Calculated properties

Task: estimate the DFT-r2SCAN result for the SnPbSSe(112̄0) surface (R3m, no. 160) (4.2 Å thick).
Answer: ionisation energy 4.9 eV

Q: What does DFT-PBE give for a carbon substitutional on nitrogen in a sheet of BN (boron nitride) (1 out of 16)?
A: The ionisation energy is 5.5 eV.

Task: estimate the PBE+D3(BJ) result for a 2D slab of MoWSe₄ (Pmmn, no. 59) (2L).
Answer: ionisation energy 5.0 eV

Task: estimate the r2SCAN+rVV10 result for a 2D slab of ZrHfSeS₅ (Pm, no. 6) (2L) (remark: doubtful).
Answer: ionisation energy 5.9 eV

Task: estimate the DFT-PBE result for the cubic aluminium phosphide(1 1 0) surface (11.6 Å thick).
Answer: ionisation energy 5.7 eV

Q: What does DFT-PBE give for a (001)-cut slab of LiBr (lithium bromide) (thickness of about 14 Å, with substitution of the outermost Li by Ag)?
A: The ionisation energy is 4.9 eV.

Q: What does DFT-PBEsol give for the (0001) surface of α-quartz SiO2 (P3121) (9.2 Å film)?
A: The ionisation energy is 8.5 eV.
Experimentally, SiO2 (amorphous) has an ionisation energy of 9.4 eV.

Task: estimate the DFT-PBE result for the (010) surface of MgLa2TiO6 (P21/c) (11.1 Å film).
Answer: ionisation energy 5.7 eV

Q: What does optB88-vdW give for the Cd₅Se₄Te(1 0 0) surface (I4̄m2, no. 119) (4.5 Å thick)?
A: The ionisation energy is 5.6 eV.

Task: estimate the LAK result for a 2D slab of In₄TeSe₂S (Pm, no. 6) (layer count 1) (remark: doubtful).
Answer: ionisation energy 6.1 eV

Q: What does DFT-r2SCAN give for the HfZnNa₂O₄(0 1 0) surface (C2/m, no. 12) (6.3 Å thick)?
A: The ionisation energy is 5.1 eV.

Q: What does rev-vdW-DF2 give for a 2D slab of MoSeTe (P3̄m1, no. 164) (2L)?
A: The ionisation energy is 5.7 eV.

Q: What does DFT-PBEsol give for a 2D slab of GaAlSeS (remark: doubtful)?
A: The ionisation energy is 6.0 eV.

Q: What does DFT (LDA) give for the monoclinic zirconium oxide(0 1 0) surface (10.5 Å thick)?
A: The ionisation energy is 3.8 eV.

Task: estimate the DFT (LDA) result for the Ga₂AsCl(1 0 0) surface (Pmn2₁, no. 31) (4.0 Å thick).
Answer: ionisation energy 5.3 eV

Q: What does DFT (LDA) give for the xenotime yttrium orthophosphate(1 1 0) surface (7.3 Å thick)?
A: The ionisation energy is 7.6 eV.

Q: What does DFT-r2SCAN give for the (110) surface of zinc-blende InSb (F-43m) (4.6 Å film)?
A: The ionisation energy is 5.0 eV.
Experimentally, it has an ionisation energy of 4.77 eV (single crystal, (110) face, photoelectric threshold).

Q: What does DFT (LDA) give for the Pb₂PF(112̄0) surface (R3̄m, no. 166) (8.3 Å thick)?
A: The ionisation energy is 4.3 eV.

Task: estimate the HSE06@PBE result for the (110) surface of chalcopyrite ZnSiP2 (I-42d) (9.5 Å film).
Answer: ionisation energy 6.1 eV

Q: What does DFT-PBEsol give for the zinc-blende mercuric selenide(1 1 0) surface (15.5 Å thick)?
A: The ionisation energy is 5.3 eV.
In experiments on HgSe (F-43m), the ionisation energy is 5.8 eV (photoelectric threshold).

Q: What does HSE06@PBE give for the beta-trisilicon tetranitride(0001) surface (7.3 Å thick)?
A: The ionisation energy is 6.7 eV.

Q: What does rev-vdW-DF2 give for a 2D slab of SnSSe (remark: doubtful)?
A: The ionisation energy is 6.3 eV.

Task: estimate the DFT-PBEsol result for the (1 1 0) facet of NbN (niobium mononitride) (I4₁md, no. 109) (17.5 Å thick).
Answer: ionisation energy 3.0 eV

Q: What does DFT-PBEsol give for the (11-20) surface of In2AlAs2Sb (P3m1) (8.6 Å film)?
A: The ionisation energy is 4.9 eV.

Task: estimate the DFT-PBE result for the hexagonal-diamond germanium(112̄0) surface (12.0 Å film with H-terminated surfaces).
Answer: ionisation energy 4.4 eV

Task: estimate the rSCAN result for a 2D slab of epsilon-indium(II) selenide (3L).
Answer: ionisation energy 5.8 eV

Task: estimate the DFT-PBE result for the Al₄P₂AsSb(0 1 0) surface (Cm, no. 8) (6.1 Å thick).
Answer: ionisation energy 5.3 eV

Task: estimate the HSE06@PBE result for the antifluorite dipotassium sulfide(1 1 1) surface (8.5 Å thick).
Answer: ionisation energy 3.9 eV

Task: estimate the DFT-PBEsol result for the InScF₆(101̄0) surface (R3̄, no. 148) (4.9 Å thick) (remark: doubtful: the cells may differ in a second way, such as a distortion that only some of them made, so their differences needn't come from the stated change).
Answer: ionisation energy 9.6 eV

Q: What does DFT-HSE06 give for the (11-20) surface of HgZnSe2 (R3m) (6.2 Å film)?
A: The ionisation energy is 6.1 eV.

Task: estimate the DFT-PBE result for a 2D slab of SnGeSeTe (Pmc2₁, no. 26) (layer count 1) (remark: doubtful).
Answer: ionisation energy 4.1 eV

Task: estimate the HSE06@PBE result for the (0 0 1) facet of MgTa₂O₆ (magnesium ditantalate) (P4₂/mnm, no. 136) (4.6 Å thick).
Answer: ionisation energy 8.7 eV